Q³ α-cristobalite SiO<sub>2</sub>(101) surface (4.9 SiOH nm⁻²), band of the O-H stretch of weakly hydrogen-bonded OH bonded to Si (2 modes per cell) at the reacting site after the step O-H* + HfCl4 → O-HfCl3* + HCl, cell area 1.6 nm²
functional: r2SCAN+rVV10
remark: not checked against measurements; the product may have lower forms
infrared intensity I<sub>⊥</sub> (per cell, field perpendicular to the surface plane): 82 km/mol

a-GaZnO (Ga:Zn = 5:1), Zn atom (bonded to 4 O; 3.97 Å from the defect) at an O vacancy (charge 0; the missing O was bonded to 3 Ga; nearest metals Ga at 1.5 Å, Ga at 1.6 Å, Ga at 2.1 Å, Ga at 3.6 Å and Ga at 3.7 Å)
functional: HSE06 on r2SCAN geometries
remark: such values missed their lab check; a learned potential made the glass
⁶⁷Zn NMR quadrupolar coupling parameter C_Q: 27.0 MHz

the reaction Rh(CH2CHCH2)(CO)2* → Rh(CH2CHCH2)(CO)* + CO* on Rh(211) precovered with 7.5 CO per nm², 1.07 nm² cell
functional: harmonic transition-state theory on optB88-vdW//rev-vdW-DF2
remark: the same calculation in rev-vdW-DF2 missed its lab check on clean surfaces' barriers; the layer rearranges into a higher form than its reference, and a lower one may exist; may be too fast, as any rise to the separated fragments isn't counted
log10(k<sub>1</sub>/s⁻¹), forward step, T = 200 °C: 6.6
log10(k<sub>1</sub>/s⁻¹), forward step, T = 300 °C: 7.7
log10(k<sub>1</sub>/s⁻¹), forward step, T = 400 °C: 8.5

2×1-reconstructed silicon (100) surface with each dimer capped by one OH and one H, every OH at the same end along the row, reaction O-H* + O-Ti(NMe2)3* → (O)2Ti(NMe2)2* + HNMe2 (later ligand exchange; following O-H* + Ti(NMe2)4 → O-Ti(NMe2)3* + HNMe2; the grafted Ti is bonded to one O of the surface), 1.18 nm² supercell
functional: r2SCAN+rVV10
remark: may be largely strain
ZPVE correction to the reaction energy to the separated products: 0.03 eV

a single Co adatom on Ru(0001) with Cu in a quarter of its top layer
functional: RPBE
remark: the same calculation in r2SCAN+rVV10 missed its lab check on metal adatoms; the added element's arrangement is assumed
adatom adsorption energy E<sub>ads</sub> (gas-phase atom as zero, negative if bound): -3.639 eV

a free-standing (010) film of 4 cation layers cut from polar orthorhombic (Pca21) HfO2, polar axis c, with 2 H2O taken up on each face per 26 Å² cell
functional: r2SCAN on r2SCAN+rVV10 geometries
remark: the same calculation in r2SCAN+rVV10 missed its lab check; the bare film is only metastable
energy of adsorption on the initially bare film, per H<sub>2</sub>O (negative when energetically favoured): -1.849 eV

non-crystalline Al<sub>2</sub>O<sub>3</sub> with 7.2 F atoms per square nanometre, ligand transfer F* + NbCl5 → Cl* + NbFCl4, which hands Cl to a top Al atom (originally bonded to 2 O and 2 F), 1.11 nm² surface cell
functional: transition-state theory on r2SCAN+rVV10
remark: this method missed its lab check on barriers; a higher saddle may lie on the way; one patch of a glass that a learned potential made; the products lie above the transition state; the surface is metastable, as it has a lower form
log10 of the kinetic constant in s⁻¹ for the adsorbed molecule passing over the barrier at 150 °C: 4.6
log10 of the kinetic constant in s⁻¹ for the adsorbed molecule passing over the barrier at 250 °C: 6.1
log10 of the kinetic constant in s⁻¹ for the adsorbed molecule passing over the barrier at 350 °C: 7.2